Computed values

Q: What does DFT (PBEsol) give for wurtzite BeTe (P63mc)?
A: The volume is 22.1 Å3/atom.

Q: What does DFT (PBE) give for cubic HfO2?
A: The energy difference ΔE with respect to the Pa-3 phase is -57.03 meV atom⁻¹.

Q: What does AM05 give for GaInAsSb (R3m)?
A: The volume is 28.5 Å3/atom.

Q: What does rVV10 give for AlN (P63/mmc)?
A: The lowest zone-center optical phonon frequency (negative if imaginary) is -39.48 cm^-1.

Q: What does HSE06 hybrid DFT give for ZrPb2GeN4 (Cm) (at 20 GPa)?
A: The computed VBM–CBM gap is 1.91 eV.

Task: estimate the HSE06 hybrid DFT result for alpha-V2Pb3O8 (C2).
Answer: computed minimum vertical band gap 4.053 eV

Q: What does revPBE give for ordered Sn0.5Si0.5O2 (F-43m) (cell parameters taken from GeSiO4) (remark: doubtful)?
A: The directionally averaged hole effective mass (harmonic mean) is 2.229 m0.

Q: What does DFT-LDA give for AlRh4Zr2As (R-3m) (remark: doubtful: it includes the strain energy of another functional's geometry)?
A: The formation enthalpy is -0.80 eV per atom.

Task: estimate the DFT-LDA result for BiGaFe2Pr (I4mm).
Answer: volume 18.5 Å3/atom

Task: estimate the PET-OMAD-S (machine-learned potential) result for orthorhombic MgLiN.
Answer: volume 10.4 Å3/atom

Task: estimate the PET-OMat-S (machine-learned potential) result for Ga6AlAs6Sb (Cm) (remark: without LO-TO splitting).
Answer: highest Γ-point phonon frequency 341 cm^-1

Task: estimate the PET-MAD-S 1.6 (machine-learned potential) result for GaAlAsSb (P3m1).
Answer: volume 26.2 Å3/atom